* Hf4Pt3NiGe4 (hafnium platinum nickel germanide) (R3m): DFT (LDA) (remark: doubtful: it includes the strain energy of another functional's geometry) formation energy -0.93 eV/atom
* Ba2PbWO6 (barium lead tungsten oxide) (I4/m): DFT (LDA) (remark: doubtful: it includes the strain energy of another functional's geometry) formation energy -2.64 eV/atom
* KLiMnS2 (potassium lithium manganese sulfide) (I-4m2): PW91 (remark: not the ground state; doubtful: it includes the strain energy of another functional's geometry) formation energy -1.17 eV/atom
* SnSiO4 (Cc): LAK (remark: doubtful: it includes the strain energy of another functional's geometry) formation energy -2.31 eV/atom
* NaAgH2O2 (Pm): DFT-PBE (remark: doubtful: it includes the strain energy of another functional's geometry) formation energy -0.83 eV/atom
* WSiC2 (P3m1): revPBE (remark: doubtful: it includes the strain energy of another functional's geometry) formation energy 0.21 eV/atom
* Pb2ZnSeTe2 (P3m1): DFT-r2SCAN formation energy -0.45 eV/atom
* TiMo3S8 (titanium molybdenum sulfide) (P-6m2): DFT-PBE (remark: doubtful: it includes the strain energy of another functional's geometry) formation energy -0.94 eV/atom